Within r²SCAN, PtPdGeSi (space group P4mm) is found to have an enthalpy of formation of -0.4 eV atom⁻¹.
Within r²SCAN, HfGeW2Si2 (space group Amm2) is found to have a mean density of states in a window of roughly ±0.2 eV centred on E<sub>F</sub> of 0.406 states/eV per atom.
PbCd<sub>2</sub>ZnSe<sub>4</sub> (space group P1) (Cm order with 54% unlike pairs) was studied in HSE06, where its total energy with respect to the Cm configuration with 46% unlike-atom pairs equals -4.053 meV/atom.
Within SevenNet-l3i5 (machine-learned potential), Au<sub>2</sub>AgSn<sub>6</sub> (space group C2/m) (remark: without LO-TO splitting) is found to have a highest optical phonon frequency at Γ of 103 1/cm.